Cu2HgSiS4 (Pmn21): calculated and measured properties

Density
- calculated, r²SCAN: 5.23 g/cm³
- calculated, HSE06: 5.14 g/cm³
- calculated, HSE06+D3: 5.37 g/cm³
- calculated, r2SCAN+rVV10: 5.3 g/cm³
- calculated, r2SCANh: 5.23 g/cm³
- expt.: 5.2271 g/cm³ (orthorhombic, X-ray density)
- expt.: 5.218 g/cm³ (wurtz-stannite, 300 K, X-ray)